Computed values

r²SCAN+rVV10 gives BuNH2 adsorbed on Si(100)-(2×1), with one H on each dimer atom (not dissociated, surface concentration 0.85E14 cm-2) a shortest adsorbate-surface H···H contact (non-bonded) of 2.26 Å.
r²SCAN+rVV10 gives B2H6 adsorbed on α-cristobalite SiO2(101) with 4.9 single silanols per nm² (coverage 0.61 per nm², intact) a shortest adsorbate-surface H···H contact (non-bonded) of 2.12 Å and a largest change in boron-hydrogen bond length on adsorption of 0.012 Å.
r²SCAN+rVV10 predicts that Hf(NEtMe)4 adsorbed on β-Si3N4(0001) with 6.0 F and 6.0 NH per nm² (not dissociated, surface concentration 0.67E14 cm-2) has a shortest adsorbate-surface H···H contact (non-bonded) of 1.98 Å.